Relaxed structures from a DFT study of N on As's site in InAl3As4 (P-43m)

They can include metastable forms and reference structures, such as a clean host or a free molecule. Learned potentials proposed many of the starting structures, and made any amorphous part.

A periodic cell (Al18As23In6N), relaxed in r2SCAN with forces of up to 0.11 eV/Å left:
48
Lattice="-5.7807 -5.7807 5.7807 -5.7807 5.7807 5.7807 -5.7807 0 -11.5614" pbc="T T T"
As -7.227 -1.443 -10.048
Al -8.651 -0.049 -8.576
As -7.177 1.516 -7.352
As -10.032 -1.62 -7.168
In -5.822 -0.07 -5.779
Al -8.616 2.899 -5.812
In -11.384 -5.615 -5.605
Al -8.917 -3.154 -5.478
As -12.948 -1.608 -4.257
As -7.362 -1.585 -4.281
As -10.063 1.514 -4.287
N -10.02 -4.243 -4.243
Al -11.259 -3.153 -3.138
Al -14.38 -0.047 -2.895
Al -8.671 -0.003 -2.902
Al -2.884 0.024 -2.857
Al -11.59 2.897 -2.843
As -7.353 -4.278 -1.586
As -10.039 -1.594 -1.595
As -10.039 4.391 -1.624
As -4.286 -1.499 -1.504
As -7.289 1.518 -1.512
As -15.829 -1.441 -1.447
As -13.157 1.522 -1.42
In -11.569 -0.073 -0.091
Al -8.683 2.959 -0.064
Al -8.675 -2.908 -0.009
In -5.78 0.021 0.017
As -10.074 1.505 1.418
As -10.105 -4.275 1.513
As -7.279 -1.524 1.506
As -13.16 -1.392 1.506
As -7.298 4.312 1.493
As -4.267 1.494 1.574
Al -14.698 0.307 2.628
Al -5.75 -2.904 2.904
Al -11.615 -2.828 2.877
Al -8.679 0.018 2.855
Al -11.567 2.882 2.872
Al -5.792 2.938 2.915
As -7.223 -4.28 4.347
As -10.05 -1.504 4.269
As -7.29 1.513 4.269
In -11.588 0.018 5.722
Al -8.66 -2.891 5.811
In -5.786 -0.011 5.764
Al -8.642 2.927 5.779
As -10.023 1.483 7.262

A periodic cell (Al18As23In6N, charge +2), relaxed in r2SCAN with forces of up to 0.19 eV/Å left:
48
Lattice="-5.7807 -5.7807 5.7807 -5.7807 5.7807 5.7807 -5.7807 0 -11.5614" pbc="T T T"
As -7.409 1.523 -7.224
Al -8.32 -2.571 -6.189
Al -8.69 2.968 -5.758
In -11.596 -0.033 -5.698
In -5.833 0.123 -5.724
In -11.473 -5.707 -5.465
As -7.278 -1.536 -4.286
As -10.048 1.537 -4.291
As -12.91 -1.697 -4.182
N -10.464 -4.996 -3.486
Al -11.649 2.962 -3.105
Al -11.401 -3.399 -2.858
Al -14.376 -0.08 -2.921
Al -8.728 -0.018 -2.917
Al -2.851 0.04 -2.801
As -10.467 4.928 -2.114
As -10.017 -1.676 -1.625
As -12.945 1.484 -1.594
As -7.293 1.512 -1.563
As -7.253 -4.232 -1.541
As -4.287 -1.488 -1.534
As -15.829 -1.366 -1.385
In -11.477 -0.116 -0.125
Al -8.624 -2.88 -0.002
In -5.755 0.013 0.02
Al -8.325 2.598 0.326
As -1.668 -1.473 1.432
As -10.016 -4.241 1.539
As -7.237 -1.532 1.51
As -13.066 -1.41 1.479
As -10.063 1.417 1.484
As -4.303 1.588 1.525
As -7.237 4.342 1.566
Al -14.41 0.272 2.688
Al -5.745 -2.97 2.877
Al -11.545 -2.815 2.884
Al -8.613 -0.039 2.912
Al -2.967 0.045 2.885
Al -11.511 2.883 2.866
Al -5.745 2.958 3.004
As -10.007 -1.522 4.288
As -4.339 -1.484 4.252
As -7.264 1.492 4.299
As -7.181 -4.281 4.394
In -11.538 -0.016 5.723
Al -8.727 2.863 5.718
Al -8.618 -2.876 5.816
As -10.012 1.441 7.263

A periodic cell (Al18As23In6N, charge -2), relaxed in r2SCAN with forces of up to 0.24 eV/Å left:
48
Lattice="-5.7807 -5.7807 5.7807 -5.7807 5.7807 5.7807 -5.7807 0 -11.5614" pbc="T T T"
Al -8.624 -0.049 -8.631
As -7.123 1.528 -7.406
As -10.033 -1.548 -7.208
Al -8.597 2.88 -5.871
In -5.738 -0.02 -5.804
Al -8.895 -2.931 -5.437
In -11.112 5.596 -5.344
As -12.977 -1.535 -4.261
As -7.282 -1.457 -4.273
As -10.067 1.539 -4.289
N -9.891 -3.779 -4.113
Al -11.208 -2.929 -3.111
Al -5.831 -2.904 -2.9
Al -14.446 -0.052 -2.889
Al -8.664 0.046 -2.885
Al -2.812 0.022 -2.808
Al -11.663 2.878 -2.828
As -7.442 -4.328 -1.671
As -10.055 4.35 -1.635
As -10.027 -1.47 -1.494
As -4.292 -1.527 -1.526
As -7.274 1.536 -1.489
As -13.227 1.525 -1.381
Al -8.728 2.952 -0.058
Al -8.641 -2.908 -0.029
In -11.626 -0.035 -0.021
In -5.775 -0.024 0.004
As -10.021 -4.276 1.531
As -7.261 -1.552 1.535
As -13.175 -1.436 1.518
As -10.087 1.508 1.461
As -4.251 1.458 1.512
As -7.313 4.278 1.483
Al -14.97 0.333 2.358
Al -5.793 2.867 2.838
Al -11.589 -2.841 2.852
Al -8.693 -0.012 2.859
Al -5.767 -2.961 2.973
As -7.314 1.501 4.242
As -4.282 4.198 4.192
As -10.028 -1.54 4.284
As -7.092 -4.429 4.474
In -11.656 0 5.668
Al -8.583 -2.945 5.791
In -5.787 0.018 5.758
Al -8.726 2.852 5.776
As -10.108 1.431 7.254
As -7.362 4.202 7.271

A periodic cell (Al18As23In6N, charge -1, atomic moments summing to 0.4 μB), relaxed in r2SCAN with forces of up to 0.33 eV/Å left:
48
Lattice="-5.7807 -5.7807 5.7807 -5.7807 5.7807 5.7807 -5.7807 0 -11.5614" pbc="T T T"
Al -8.653 -0.054 -8.604
As -7.195 1.528 -7.366
As -10.031 -1.601 -7.184
In -5.825 -0.041 -5.787
Al -8.636 2.902 -5.824
In -11.315 -5.629 -5.544
Al -8.914 -3.104 -5.457
As -7.344 -1.551 -4.27
As -10.069 1.513 -4.284
N -9.976 -4.142 -4.178
As -12.971 -1.589 -4.249
Al -11.243 -3.099 -3.12
Al -5.798 -2.896 -2.901
Al -14.408 -0.054 -2.883
Al -8.677 0.008 -2.892
Al -2.881 0.024 -2.857
Al -11.617 2.904 -2.855
As -7.355 -4.284 -1.579
As -10.049 -1.552 -1.556
As -10.058 4.381 -1.612
As -4.287 -1.503 -1.508
As -7.296 1.527 -1.502
As -13.17 1.53 -1.419
In -11.59 -0.047 -0.063
Al -8.704 2.956 -0.055
Al -8.668 -2.895 -0.009
In -5.779 0.014 0.014
As -10.077 1.508 1.449
As -10.087 -4.267 1.505
As -7.274 -1.522 1.523
As -1.49 -1.471 1.489
As -13.169 -1.407 1.514
As -7.307 4.3 1.495
As -4.27 1.489 1.555
Al -14.722 0.318 2.624
Al -5.765 -2.92 2.93
Al -11.613 -2.835 2.87
Al -8.681 0.014 2.872
Al -5.793 2.923 2.898
As -10.049 -1.513 4.277
As -7.295 1.516 4.27
As -7.22 -4.328 4.358
In -11.594 0.012 5.734
Al -8.644 -2.907 5.802
In -5.794 -0.018 5.766
Al -8.668 2.912 5.785
As -10.045 1.473 7.275
As -10.075 -1.478 10.074

A periodic cell (Al36As47In12N), relaxed in r2SCAN:
96
Lattice="5.7807 11.5614 5.7807 5.7807 5.7807 -11.5614 -5.7807 11.5614 -5.7807" pbc="T T T"
Al 0.014 14.463 -14.44
As 1.509 15.944 -13.158
In -0.003 11.559 -11.553
Al 2.866 14.502 -11.605
In -0.02 17.32 -11.555
Al 2.898 20.224 -11.567
Al 2.918 8.676 -11.547
As 4.402 9.957 -10.052
As 4.272 15.832 -10.066
As 1.507 18.833 -10.056
As 4.29 21.602 -10.06
As 1.513 13.062 -10.043
As -1.514 15.817 -10.034
Al 6.094 8.42 -8.913
Al 2.921 5.774 -8.659
Al 2.956 11.499 -8.694
Al 5.79 14.445 -8.68
Al 2.881 17.323 -8.667
Al 0.006 20.216 -8.672
Al 5.787 20.217 -8.662
Al 2.903 23.105 -8.676
Al -2.878 11.554 -8.642
Al -0.043 14.421 -8.605
As 4.392 7.289 -7.39
As 7.298 9.975 -7.356
As 1.528 10.037 -7.296
As 4.275 13.06 -7.305
As 1.489 15.827 -7.265
As 7.291 15.834 -7.284
As 4.259 18.843 -7.284
As 1.506 21.61 -7.283
As 7.291 21.608 -7.273
As 4.276 24.63 -7.294
As -1.607 13.073 -7.175
In 0.012 5.779 -5.786
Al 2.96 8.64 -5.828
Al -2.876 8.681 -5.767
In 0.006 11.541 -5.803
In 5.804 11.525 -5.843
Al 2.892 14.435 -5.777
Al 8.714 14.479 -5.788
In -0.056 17.304 -5.761
In 5.787 17.348 -5.778
Al 2.873 20.215 -5.764
Al 2.891 25.997 -5.771
In -5.609 11.737 -5.611
Al -3.131 14.201 -5.47
As 1.523 7.281 -4.273
As 4.302 10.046 -4.298
As -1.594 10.162 -4.273
As 1.509 13.05 -4.276
As 7.32 13.053 -4.306
As -1.572 15.757 -4.269
As 4.283 15.83 -4.28
As 10.129 15.892 -4.282
As 7.308 18.839 -4.27
As 4.271 21.606 -4.264
N -4.223 13.1 -4.227
As 1.477 18.834 -4.244
Al -3.13 11.852 -3.133
Al 0.015 2.895 -2.866
Al -0.039 8.72 -2.918
Al 2.9 11.542 -2.904
Al -0.004 14.444 -2.887
Al 5.799 14.434 -2.911
Al -2.882 17.319 -2.886
Al 2.89 17.325 -2.881
Al 5.792 20.218 -2.892
Al -0.006 20.262 -2.852
Al 2.869 5.72 -2.826
As -1.575 13.07 -1.578
As -1.523 7.307 -1.527
As 4.261 7.278 -1.507
As 1.5 10.053 -1.513
As 4.282 13.061 -1.524
As 1.503 15.822 -1.495
As 7.3 15.824 -1.512
As -1.507 18.846 -1.511
As 4.271 18.849 -1.507
As 1.514 4.172 -1.385
As 1.501 21.671 -1.434
In -0.018 5.79 -0.023
Al 2.883 8.663 0.005
In -0.041 11.564 -0.044
In 5.788 11.567 0.002
Al 2.902 14.437 0.002
In 0.009 17.348 0.006
As 1.509 7.273 1.507
As 4.279 10.054 1.503
As 1.508 13.05 1.505
As 7.294 13.059 1.525
As 4.291 15.828 1.506
As 1.518 18.849 1.516
Al 2.918 11.546 2.914
Al 2.893 17.326 2.89
As 4.326 13.065 4.325

A periodic cell (Al36As47In12N, charge -2), relaxed in r2SCAN with forces of up to 0.11 eV/Å left:
96
Lattice="5.7807 11.5614 5.7807 5.7807 5.7807 -11.5614 -5.7807 11.5614 -5.7807" pbc="T T T"
N 1.689 19.384 -15.649
Al 2.351 17.692 -14.989
Al -0.038 14.476 -14.427
Al 2.909 23.144 -14.43
As 1.502 15.955 -13.18
As 4.119 18.805 -13.218
As 4.277 24.653 -13.061
Al 2.997 8.62 -11.564
In 0.027 11.529 -11.556
Al 2.817 14.535 -11.617
In -0.016 17.336 -11.591
Al 2.921 20.226 -11.604
In 5.79 23.144 -11.55
As 7.278 13.073 -10.062
As -1.519 15.839 -10.051
As 4.26 15.861 -10.093
As 1.503 18.858 -10.078
As 4.296 21.6 -10.056
As 7.288 24.667 -10.051
As 4.36 10.027 -10.049
As 1.485 13.082 -10.046
As 7.299 18.806 -10.04
Al 6.136 8.651 -8.887
Al 2.933 5.772 -8.666
Al 2.914 11.537 -8.705
Al 5.772 14.476 -8.701
Al 2.872 17.341 -8.688
Al 5.811 20.219 -8.665
Al 2.894 23.092 -8.665
Al 8.664 23.132 -8.676
Al -2.888 11.553 -8.629
Al -0.083 14.414 -8.612
Al 8.756 17.354 -8.583
As 4.412 7.338 -7.424
As 1.51 10.06 -7.297
As 7.302 10.097 -7.265
As 4.262 13.082 -7.315
As 1.485 15.821 -7.303
As 7.279 15.838 -7.291
As 4.269 18.846 -7.291
As 1.493 21.602 -7.276
As 7.336 21.583 -7.27
As 4.275 24.592 -7.268
As -1.65 13.119 -7.149
As 10.249 18.692 -7.091
Al 2.947 8.635 -5.859
In 0.004 5.749 -5.751
Al -2.869 8.695 -5.817
In -0.034 11.557 -5.794
In 5.751 11.564 -5.789
Al 2.873 14.443 -5.784
Al 8.637 14.436 -5.773
In -0.013 17.344 -5.808
In 5.792 17.353 -5.774
Al 2.898 20.227 -5.766
Al 2.886 25.986 -5.762
Al -3.111 14.432 -5.423
In -5.346 11.411 -5.346
As 1.515 7.298 -4.292
As 4.255 10.043 -4.291
As -1.621 10.173 -4.277
As 7.27 13.034 -4.264
As 1.48 13.078 -4.273
As 4.283 15.823 -4.285
As 9.989 15.789 -4.282
As -1.488 15.878 -4.257
As 1.512 18.814 -4.292
As 7.32 18.845 -4.275
As 4.286 21.615 -4.256
Al -0.057 8.753 -2.963
Al 2.857 5.754 -2.863
Al 5.773 8.662 -2.905
Al 2.869 11.562 -2.903
Al -0.047 14.446 -2.855
Al 5.794 14.448 -2.881
Al 2.892 17.313 -2.885
Al 0.004 20.216 -2.921
Al 5.797 20.207 -2.892
Al -0.005 2.839 -2.781
As 1.497 21.569 -1.573
As 4.244 7.302 -1.515
As -1.539 7.351 -1.538
As 1.467 10.077 -1.517
As 4.269 13.067 -1.508
As 1.504 15.819 -1.483
As 7.305 15.835 -1.493
As 4.292 18.812 -1.504
As 1.513 4.245 -1.419
In -0.082 11.632 -0.08
In -0.041 5.825 -0.04
Al 2.86 8.695 -0.003
In 5.786 11.573 0.014
Al 2.893 14.438 0.034
As 4.27 10.059 1.502
As 7.284 13.064 1.541
As 4.29 15.803 1.558

A periodic cell (Al36As47In12N, charge -1, atomic moments summing to 0.5 μB), relaxed in r2SCAN with forces of up to 0.25 eV/Å left:
96
Lattice="5.7807 11.5614 5.7807 5.7807 5.7807 -11.5614 -5.7807 11.5614 -5.7807" pbc="T T T"
N 1.621 18.995 -15.717
Al -0.012 14.478 -14.459
As 1.508 15.938 -13.168
Al 2.938 8.654 -11.563
Al 2.852 14.502 -11.614
In -0.024 17.32 -11.575
Al 2.897 20.23 -11.574
As 4.269 15.831 -10.074
As 1.502 18.834 -10.064
As 4.287 21.606 -10.06
As 4.387 9.961 -10.047
As 1.505 13.062 -10.046
As -1.517 15.817 -10.044
Al 6.11 8.46 -8.9
Al 2.929 5.759 -8.674
Al 2.94 11.498 -8.705
Al 5.781 14.442 -8.683
Al 2.878 17.323 -8.677
Al -0.005 20.214 -8.679
Al 5.789 20.218 -8.669
Al 2.895 23.105 -8.673
Al -2.892 11.539 -8.634
Al -0.058 14.41 -8.612
As 4.387 7.297 -7.402
As 1.517 10.038 -7.298
As 7.289 10.007 -7.332
As 4.264 13.055 -7.309
As 1.486 15.82 -7.284
As 7.284 15.827 -7.29
As 4.261 18.842 -7.291
As 1.499 21.603 -7.286
As 7.297 21.598 -7.275
As 4.275 24.626 -7.294
As -1.621 13.081 -7.178
Al 2.951 8.628 -5.842
Al -2.894 8.696 -5.792
In -0.016 11.541 -5.807
In 5.788 11.528 -5.826
Al 2.882 14.433 -5.784
Al 8.695 14.466 -5.78
In -0.043 17.306 -5.774
In 5.788 17.343 -5.782
Al 2.878 20.215 -5.768
In 5.782 23.115 -5.778
Al 2.883 25.991 -5.772
In -5.537 11.741 -5.543
Al -3.123 14.24 -5.454
As 1.516 7.281 -4.279
As 4.279 10.039 -4.299
As -1.605 10.159 -4.274
As 7.299 13.044 -4.296
As 1.497 13.053 -4.278
As -1.553 15.787 -4.275
As 4.279 15.824 -4.285
As 10.093 15.87 -4.313
As 1.486 18.824 -4.265
As 7.31 18.835 -4.276
As 4.273 21.606 -4.267
Al -3.148 11.871 -3.147
Al -0.05 8.722 -2.929
Al 2.888 11.543 -2.905
Al -0.016 14.45 -2.886
Al 5.794 14.435 -2.905
Al -2.883 17.323 -2.884
Al 2.889 17.324 -2.887
Al 0.001 20.246 -2.87
Al 5.791 20.21 -2.898
Al -0.002 2.872 -2.846
Al 2.856 5.719 -2.842
As -1.575 13.066 -1.574
As -1.53 7.305 -1.533
As 4.254 7.273 -1.516
As 1.49 10.053 -1.515
As 4.273 13.061 -1.521
As 1.501 15.826 -1.497
As 7.296 15.825 -1.51
As -1.512 18.848 -1.514
As 4.269 18.845 -1.508
As 1.472 21.644 -1.473
As 1.516 4.177 -1.4
In -0.027 5.777 -0.031
Al 2.877 8.661 -0.002
In -0.046 11.572 -0.047
In 5.782 11.562 0.005
Al 2.893 14.437 0.005
In 5.785 17.334 -0.001
In 0.005 17.355 0.005
As 1.5 7.271 1.5
As 4.272 10.046 1.498
As 1.503 13.045 1.501
As 7.287 13.055 1.527
As 4.287 15.817 1.511
As 1.512 18.859 1.511
Al 2.92 11.549 2.917
Al 2.884 17.326 2.882
As 4.333 13.016 4.332

A periodic cell (Al18As23In6N), relaxed in HSE06:
48
Lattice="-5.7807 -5.7807 5.7807 -5.7807 5.7807 5.7807 -5.7807 0 -11.5614" pbc="T T T"
As -7.233 -1.445 -10.048
Al -8.652 -0.045 -8.582
As -7.181 1.515 -7.353
As -10.038 -1.613 -7.171
In -5.829 -0.062 -5.776
Al -8.623 2.898 -5.811
In -11.386 -5.623 -5.606
Al -8.916 -3.154 -5.481
As -12.952 -1.601 -4.26
As -7.36 -1.584 -4.279
As -10.062 1.506 -4.285
N -10.018 -4.249 -4.246
Al -11.257 -3.152 -3.143
Al -14.385 -0.044 -2.893
Al -8.67 -0.006 -2.898
Al -2.883 0.022 -2.861
Al -11.589 2.899 -2.849
As -7.352 -4.28 -1.583
As -10.047 -1.589 -1.589
As -10.054 4.39 -1.61
As -4.282 -1.497 -1.503
As -15.828 -1.444 -1.451
As -7.289 1.518 -1.509
As -13.149 1.515 -1.424
In -11.568 -0.066 -0.087
Al -8.68 2.961 -0.06
Al -8.672 -2.902 -0.011
In -5.78 0.021 0.017
As -10.071 1.507 1.422
As -10.1 -4.274 1.508
As -7.274 -1.52 1.506
As -13.155 -1.396 1.496
As -7.289 4.314 1.493
As -4.268 1.496 1.567
Al -14.697 0.301 2.631
Al -5.753 -2.905 2.907
Al -11.613 -2.83 2.878
Al -8.677 0.019 2.856
Al -11.568 2.883 2.875
Al -5.79 2.933 2.914
As -7.223 -4.285 4.347
As -10.049 -1.501 4.27
As -7.286 1.51 4.271
In -11.585 0.02 5.724
Al -8.657 -2.891 5.809
In -5.786 -0.01 5.767
Al -8.645 2.922 5.778
As -10.027 1.485 7.264

A periodic cell (Al18As23In6N, charge -1, net moment 1 μB), relaxed in HSE06 with forces of up to 0.22 eV/Å left:
48
Lattice="-5.7807 -5.7807 5.7807 -5.7807 5.7807 5.7807 -5.7807 0 -11.5614" pbc="T T T"
As -7.266 -1.469 -10.071
Al -8.653 -0.056 -8.603
As -7.193 1.529 -7.369
As -10.033 -1.603 -7.179
In -5.823 -0.037 -5.799
Al -8.637 2.903 -5.828
In -11.309 -5.636 -5.538
Al -8.913 -3.1 -5.453
As -7.336 -1.541 -4.283
As -10.068 1.516 -4.282
N -9.968 -4.133 -4.171
As -12.964 -1.591 -4.249
Al -11.24 -3.098 -3.117
Al -5.807 -2.894 -2.896
Al -14.405 -0.057 -2.879
Al -8.678 0.004 -2.893
Al -2.879 0.033 -2.855
Al -11.619 2.902 -2.853
As -7.353 -4.298 -1.571
As -10.057 4.379 -1.615
As -10.056 -1.547 -1.547
As -4.287 -1.501 -1.51
As -7.293 1.521 -1.504
As -13.175 1.534 -1.415
In -11.599 -0.042 -0.065
Al -8.706 2.951 -0.057
Al -8.669 -2.899 -0.01
In -5.78 0.011 0.011
As -10.091 1.508 1.445
As -10.098 -4.271 1.5
As -7.274 -1.52 1.517
As -13.172 -1.402 1.51
As -4.27 1.485 1.549
As -7.311 4.301 1.491
Al -14.723 0.32 2.624
Al -5.767 -2.922 2.931
Al -11.616 -2.831 2.868
Al -8.682 0.019 2.866
Al -5.794 2.919 2.894
As -10.05 -1.508 4.275
As -7.292 1.51 4.275
As -7.209 -4.333 4.368
In -11.592 0.009 5.739
Al -8.64 -2.906 5.8
In -5.789 -0.017 5.771
Al -8.667 2.913 5.789
As -10.043 1.468 7.277
As -10.08 -1.48 10.073

A periodic cell (Al18As23In6N, charge -2), relaxed in HSE06 with forces of up to 0.22 eV/Å left:
48
Lattice="-5.7807 -5.7807 5.7807 -5.7807 5.7807 5.7807 -5.7807 0 -11.5614" pbc="T T T"
Al -8.619 -0.048 -8.631
As -7.126 1.534 -7.405
As -10.036 -1.553 -7.214
Al -8.594 2.89 -5.866
In -5.738 -0.019 -5.818
Al -8.894 -2.923 -5.433
In -11.112 5.576 -5.348
As -12.985 -1.537 -4.261
As -7.272 -1.449 -4.275
As -10.069 1.543 -4.289
N -9.887 -3.765 -4.109
Al -11.206 -2.924 -3.109
Al -5.842 -2.905 -2.88
Al -14.441 -0.049 -2.875
Al -8.662 0.047 -2.885
Al -2.808 0.04 -2.809
Al -11.66 2.888 -2.825
As -7.442 -4.361 -1.672
As -10.04 4.352 -1.639
As -10.028 -1.464 -1.485
As -4.282 -1.518 -1.532
As -7.271 1.54 -1.487
As -13.22 1.533 -1.373
Al -8.737 2.944 -0.053
Al -8.627 -2.916 -0.041
In -11.633 -0.034 -0.015
In -5.775 -0.023 -0.004
As -10.023 -4.28 1.511
As -7.257 -1.549 1.527
As -13.178 -1.43 1.534
As -10.103 1.505 1.473
As -4.244 1.455 1.499
As -7.321 4.286 1.477
Al -14.986 0.335 2.345
Al -11.584 -2.845 2.847
Al -5.797 2.862 2.824
Al -8.69 -0.012 2.861
Al -5.779 -2.97 2.977
As -7.308 1.5 4.248
As -4.288 4.19 4.189
As -10.041 -1.53 4.289
As -7.073 -4.452 4.493
In -11.661 0.008 5.674
Al -8.577 -2.947 5.775
In -5.786 0.011 5.761
Al -8.733 2.846 5.778
As -10.112 1.421 7.263
As -7.362 4.202 7.262

A periodic cell (Al18As23In6N, charge +2), relaxed in HSE06:
48
Lattice="-5.7807 -5.7807 5.7807 -5.7807 5.7807 5.7807 -5.7807 0 -11.5614" pbc="T T T"
As -7.407 1.526 -7.217
Al -8.295 -2.543 -6.214
Al -8.698 2.973 -5.754
In -11.6 -0.03 -5.693
In -5.84 0.123 -5.722
In -11.479 -5.717 -5.466
As -7.275 -1.531 -4.28
As -10.057 1.535 -4.286
As -12.896 -1.701 -4.182
N -10.466 -4.991 -3.5
Al -11.661 2.964 -3.106
Al -11.402 -3.4 -2.86
Al -14.374 -0.086 -2.932
Al -8.733 -0.019 -2.91
Al -2.848 0.043 -2.799
As -10.488 4.945 -2.124
As -10.023 -1.68 -1.623
As -12.94 1.47 -1.595
As -7.285 1.509 -1.566
As -7.253 -4.234 -1.538
As -4.286 -1.481 -1.524
As -15.833 -1.354 -1.383
In -11.474 -0.12 -0.127
Al -8.624 -2.877 0.002
In -5.761 0.016 0.02
Al -8.303 2.577 0.346
As -1.676 -1.476 1.422
As -10.021 -4.247 1.535
As -7.235 -1.524 1.513
As -13.065 -1.401 1.472
As -10.071 1.41 1.483
As -4.301 1.572 1.524
As -7.226 4.351 1.565
Al -14.417 0.276 2.684
Al -5.752 -2.973 2.878
Al -11.546 -2.811 2.878
Al -8.616 -0.037 2.916
Al -2.957 0.04 2.893
Al -11.508 2.885 2.872
Al -5.735 2.96 2.998
As -10.01 -1.523 4.293
As -4.352 -1.476 4.254
As -7.246 1.487 4.292
As -7.174 -4.288 4.409
In -11.535 -0.012 5.72
Al -8.727 2.848 5.711
Al -8.616 -2.876 5.823
As -10.02 1.436 7.264

A periodic cell (Al18As23In6N), relaxed in DD-RSH-CAM:
48
Lattice="-5.7807 -5.7807 5.7807 -5.7807 5.7807 5.7807 -5.7807 0 -11.5614" pbc="T T T"
As -7.234 -1.447 -10.046
Al -8.651 -0.046 -8.579
As -7.182 1.52 -7.358
As -10.033 -1.619 -7.172
In -5.83 -0.064 -5.776
Al -8.622 2.898 -5.812
In -11.381 -5.619 -5.601
Al -8.919 -3.157 -5.478
As -12.953 -1.606 -4.255
As -7.365 -1.589 -4.277
As -10.059 1.511 -4.282
N -10.019 -4.25 -4.246
Al -11.253 -3.156 -3.146
Al -14.383 -0.045 -2.893
Al -8.67 -0.006 -2.898
Al -2.883 0.023 -2.86
Al -11.59 2.9 -2.848
As -7.357 -4.278 -1.587
As -10.045 -1.594 -1.594
As -10.05 4.39 -1.616
As -4.279 -1.5 -1.506
As -15.826 -1.445 -1.452
As -7.293 1.521 -1.513
As -13.155 1.52 -1.426
In -11.569 -0.067 -0.089
Al -8.68 2.963 -0.062
Al -8.673 -2.903 -0.011
In -5.779 0.022 0.017
As -10.069 1.51 1.423
As -10.098 -4.271 1.512
As -7.277 -1.524 1.51
As -13.161 -1.397 1.501
As -7.292 4.312 1.496
As -4.264 1.498 1.573
Al -14.701 0.305 2.627
Al -5.752 -2.906 2.908
Al -11.614 -2.828 2.877
Al -8.677 0.019 2.855
Al -11.568 2.883 2.874
Al -5.79 2.935 2.915
As -7.225 -4.283 4.346
As -10.045 -1.505 4.267
As -7.29 1.514 4.267
In -11.585 0.02 5.723
Al -8.656 -2.891 5.81
In -5.786 -0.011 5.767
Al -8.643 2.924 5.778
As -10.022 1.487 7.268

A periodic cell (Al18As23In6N, charge -1, net moment 1 μB), relaxed in DD-RSH-CAM with forces of up to 0.19 eV/Å left:
48
Lattice="-5.7807 -5.7807 5.7807 -5.7807 5.7807 5.7807 -5.7807 0 -11.5614" pbc="T T T"
As -7.263 -1.466 -10.068
Al -8.651 -0.054 -8.6
As -7.194 1.538 -7.373
As -10.025 -1.607 -7.182
In -5.824 -0.038 -5.799
Al -8.635 2.904 -5.826
In -11.31 -5.633 -5.538
Al -8.92 -3.107 -5.452
As -7.343 -1.548 -4.283
As -10.064 1.519 -4.279
N -9.976 -4.142 -4.18
As -12.967 -1.595 -4.241
Al -11.239 -3.105 -3.125
Al -5.809 -2.894 -2.896
Al -14.403 -0.054 -2.877
Al -8.678 0.002 -2.893
Al -2.876 0.032 -2.853
Al -11.617 2.902 -2.851
As -7.36 -4.3 -1.578
As -10.056 -1.554 -1.554
As -10.051 4.379 -1.619
As -4.285 -1.504 -1.513
As -7.297 1.524 -1.507
As -13.18 1.542 -1.416
In -11.601 -0.044 -0.067
Al -8.707 2.951 -0.058
Al -8.669 -2.899 -0.012
In -5.78 0.013 0.013
As -10.09 1.51 1.447
As -10.092 -4.27 1.503
As -7.277 -1.525 1.521
As -13.176 -1.403 1.517
As -7.313 4.299 1.494
As -4.266 1.491 1.556
Al -14.729 0.32 2.617
Al -5.765 -2.921 2.931
Al -11.615 -2.832 2.867
Al -8.683 0.019 2.866
Al -5.794 2.923 2.898
As -10.046 -1.512 4.272
As -7.295 1.512 4.273
As -7.208 -4.33 4.369
In -11.591 0.011 5.737
Al -8.639 -2.905 5.802
In -5.788 -0.02 5.771
Al -8.663 2.916 5.788
As -10.037 1.474 7.28
As -10.077 -1.476 10.077

A periodic cell (Al18As23In6N, charge -2), relaxed in DD-RSH-CAM with forces of up to 0.26 eV/Å left:
48
Lattice="-5.7807 -5.7807 5.7807 -5.7807 5.7807 5.7807 -5.7807 0 -11.5614" pbc="T T T"
Al -8.617 -0.047 -8.629
As -7.126 1.539 -7.409
As -10.03 -1.558 -7.217
Al -8.591 2.892 -5.864
In -5.736 -0.021 -5.819
Al -8.9 -2.929 -5.432
In -11.118 5.594 -5.355
As -12.987 -1.542 -4.255
As -7.278 -1.455 -4.275
As -10.066 1.549 -4.286
N -9.892 -3.773 -4.114
Al -11.204 -2.93 -3.115
Al -5.844 -2.905 -2.88
Al -14.44 -0.048 -2.873
Al -8.662 0.047 -2.885
Al -2.807 0.039 -2.808
Al -11.659 2.889 -2.823
As -7.446 -4.361 -1.677
As -10.031 4.351 -1.646
As -10.027 -1.47 -1.491
As -4.28 -1.521 -1.535
As -7.274 1.544 -1.49
As -13.225 1.539 -1.374
Al -8.739 2.944 -0.052
Al -8.626 -2.917 -0.043
In -11.635 -0.037 -0.015
In -5.775 -0.023 -0.003
As -10.018 -4.278 1.514
As -7.26 -1.554 1.531
As -13.184 -1.432 1.545
As -10.101 1.507 1.476
As -4.241 1.459 1.505
As -7.324 4.283 1.48
Al -14.985 0.338 2.345
Al -11.583 -2.846 2.846
Al -5.797 2.865 2.826
Al -8.691 -0.013 2.861
Al -5.777 -2.97 2.977
As -7.311 1.503 4.245
As -4.288 4.193 4.193
As -10.037 -1.535 4.286
As -7.076 -4.449 4.491
In -11.66 0.008 5.672
Al -8.576 -2.947 5.777
In -5.785 0.011 5.761
Al -8.731 2.848 5.777
As -10.107 1.423 7.265
As -7.359 4.206 7.262
